Calculated properties

At the r²SCAN level, tetragonal Pd₁₂Cu₃Sn (P4/mmm) shows a mean Bader charge on palladium atoms of -0.15 e, a mean Bader charge on copper atoms of 0.31 e and a mean Bader charge on tin atoms of 0.91 e.
According to r²SCAN, hexagonal CaPdO₃ (P6₃22) has a mean Bader charge on calcium atoms of 1.63 e, a mean Bader charge on palladium atoms of 1.42 e and a mean Bader charge on oxygen atoms of -1.02 e.
According to r²SCAN, monoclinic Rb₂Li₂HfS₄ (C2/m) has a mean Bader charge on rubidium atoms of 0.81 e, a mean Bader charge on lithium atoms of 0.87 e, a mean Bader charge on hafnium atoms of 2.29 e and a mean Bader charge on sulfur atoms of -1.41 e.
According to r²SCAN, cubic Ra₂ThTiO₆ (Fm-3m) has a mean Bader charge on radium atoms of 1.61 e, a mean Bader charge on thorium atoms of 2.64 e, a mean Bader charge on titanium atoms of 2.36 e and a mean Bader charge on oxygen atoms of -1.37 e.
At the r2SCAN+rVV10 level, trigonal SrScInBr₆ (P-31c) shows a mean Bader charge on strontium atoms of 1.59 e, a mean Bader charge on scandium atoms of 1.93 e, a mean Bader charge on indium atoms of 0.79 e and a mean Bader charge on bromine atoms of -0.72 e.
At the r²SCAN level, hexagonal Rb₃Al₂H₉ (P6₃/mmc) shows a mean Bader charge on rubidium atoms of 0.83 e, a mean Bader charge on aluminum atoms of 2.35 e and a mean Bader charge on hydrogen atoms of -0.80 e.
According to r²SCAN, monoclinic BaV₂O₆ (barium metavanadate) (C2/m) has a mean Bader charge on barium atoms of 1.67 e, a mean Bader charge on vanadium atoms of 2.32 e and a mean Bader charge on oxygen atoms of -1.05 e.
According to r2SCAN+U+rVV10, monoclinic BaMnCl₆ (C2/c) has a mean Bader charge on barium atoms of 1.63 e, a mean Bader charge on manganese atoms of 1.66 e and a mean Bader charge on chlorine atoms of -0.55 e.
According to r2SCAN+rVV10, tetragonal Rb₂KHg₂Cl₇ (I4/mmm) has a mean Bader charge on rubidium atoms of 0.88 e, a mean Bader charge on potassium atoms of 0.91 e, a mean Bader charge on mercury atoms of 0.94 e and a mean Bader charge on chlorine atoms of -0.65 e.
According to r2SCAN+rVV10, cubic Fr₂RbYCl₆ (Fm-3m) has a mean Bader charge on francium atoms of 0.91 e, a mean Bader charge on rubidium atoms of 0.85 e, a mean Bader charge on yttrium atoms of 2.17 e and a mean Bader charge on chlorine atoms of -0.81 e.
According to r²SCAN, orthorhombic TlAc₃O₆ (Cmc2₁) has a mean Bader charge on thallium atoms of 1.36 e, a mean Bader charge on actinium atoms of 2.26 e and a mean Bader charge on oxygen atoms of -1.36 e.
At the r²SCAN level, orthorhombic Y₂CoPt (Pmc2₁) shows a mean Bader charge on yttrium atoms of 1.61 e, a mean Bader charge on cobalt atoms of -1.14 e and a mean Bader charge on platinum atoms of -2.08 e.
According to r²SCAN, monoclinic YCuGe₃ (P2/m) has a mean Bader charge on yttrium atoms of 1.68 e, a mean Bader charge on copper atoms of -0.31 e and a mean Bader charge on germanium atoms of -0.46 e.
At the r²SCAN level, tetragonal Y₂SnSi₂ (P4/mbm) shows a mean Bader charge on yttrium atoms of 1.59 e, a mean Bader charge on tin atoms of -0.55 e and a mean Bader charge on silicon atoms of -1.31 e.
According to r2SCAN+rVV10, rhombohedral La₈Ge₃Se₄S (R-3m) has a mean Bader charge on lanthanum atoms of 1.59 e, a mean Bader charge on germanium atoms of -1.88 e, a mean Bader charge on selenium atoms of -1.41 e and a mean Bader charge on sulfur atoms of -1.48 e.
According to r2SCAN+rVV10, monoclinic ZnPSeS₂ (C2/m) has a mean Bader charge on zinc atoms of 0.97 e, a mean Bader charge on phosphorus atoms of 0.98 e, a mean Bader charge on selenium atoms of -0.42 e and a mean Bader charge on sulfur atoms of -0.76 e.
According to r²SCAN, hexagonal Hf₄SnC₃ (P6₃/mmc) has a mean Bader charge on hafnium atoms of 1.86 e, a mean Bader charge on tin atoms of -0.98 e and a mean Bader charge on carbon atoms of -2.15 e.
At the r2SCAN+U level, CsNiIrF6 (Imma) shows a mean Bader charge on cesium atoms of 0.95 e, a mean Bader charge on nickel atoms of 1.51 e, a mean Bader charge on iridium atoms of 1.74 e and a mean Bader charge on fluorine atoms of -0.70 e.
According to r2SCAN+U+rVV10, orthorhombic CrI₂ (chromium(II) iodide) (Cmc2₁) has a mean Bader charge on chromium atoms of 1.11 e and a mean Bader charge on iodine atoms of -0.55 e.
According to r2SCAN+U, trigonal AgPuSnCl₆ (P-31c) has a mean Bader charge on silver atoms of 0.63 e, a mean Bader charge on plutonium atoms of 2.07 e, a mean Bader charge on tin atoms of 1.40 e and a mean Bader charge on chlorine atoms of -0.68 e.
At the r2SCAN+U level, Tl2ZnMnF6 (Fm-3m) shows a mean Bader charge on thallium atoms of 0.88 e, a mean Bader charge on zinc atoms of 1.51 e, a mean Bader charge on manganese atoms of 1.65 e and a mean Bader charge on fluorine atoms of -0.82 e.
According to r²SCAN, tetragonal LaAg₅Cl₈ (I-4) has a mean Bader charge on silver atoms of 0.63 e, a mean Bader charge on lanthanum atoms of 2.12 e and a mean Bader charge on chlorine atoms of -0.66 e.
According to r²SCAN, tetragonal CoRh₂Zn (P4/mmm) has a mean Bader charge on cobalt atoms of 0.50 e, a mean Bader charge on rhodium atoms of -0.46 e and a mean Bader charge on zinc atoms of 0.42 e.
At the r2SCAN+rVV10 level, monoclinic Ba₂CeSnS₆ (P2₁/c) shows a mean Bader charge on barium atoms of 1.53 e, a mean Bader charge on cerium atoms of 1.91 e, a mean Bader charge on tin atoms of 1.76 e and a mean Bader charge on sulfur atoms of -1.12 e.
According to r²SCAN, rhombohedral Y₄MgAg₂Au (R-3m) has a mean Bader charge on yttrium atoms of 1.51 e, a mean Bader charge on magnesium atoms of 0.32 e, a mean Bader charge on silver atoms of -2.07 e and a mean Bader charge on gold atoms of -2.20 e.
According to r2SCAN+U, double perovskite Nd₂CoMnO₆ has a mean Bader charge on neodymium atoms of 2.22 e, a mean Bader charge on cobalt atoms of 1.41 e, a mean Bader charge on manganese atoms of 1.97 e and a mean Bader charge on oxygen atoms of -1.30 e.
At the r²SCAN level, tetragonal SrRuRhAs₂ (I-4m2) shows a mean Bader charge on strontium atoms of 1.45 e, a mean Bader charge on ruthenium atoms of -0.17 e, a mean Bader charge on rhodium atoms of -0.36 e and a mean Bader charge on arsenic atoms of -0.46 e.
At the r²SCAN level, orthorhombic CaLaCu₄ (Immm) shows a mean Bader charge on calcium atoms of 1.39 e, a mean Bader charge on lanthanum atoms of 1.42 e and a mean Bader charge on copper atoms of -0.70 e.
According to r²SCAN, monoclinic Pt₈Al₂Si (C2/m) has a mean Bader charge on platinum atoms of -0.78 e, a mean Bader charge on aluminum atoms of 2.23 e and a mean Bader charge on silicon atoms of 1.79 e.
At the r²SCAN level, rhombohedral YMgPd₄Al₂ (R-3m) shows a mean Bader charge on yttrium atoms of 1.79 e, a mean Bader charge on magnesium atoms of 1.61 e, a mean Bader charge on palladium atoms of -1.60 e and a mean Bader charge on aluminum atoms of 1.50 e.
According to r²SCAN, trigonal CdZnSeS (P3m1) has a mean Bader charge on cadmium atoms of 0.91 e, a mean Bader charge on zinc atoms of 0.88 e, a mean Bader charge on selenium atoms of -0.84 e and a mean Bader charge on sulfur atoms of -0.94 e.
At the r²SCAN level, cubic ScRhIrAl (F-43m) shows a mean Bader charge on scandium atoms of 1.60 e, a mean Bader charge on rhodium atoms of -1.31 e, a mean Bader charge on iridium atoms of -2.19 e and a mean Bader charge on aluminum atoms of 1.91 e.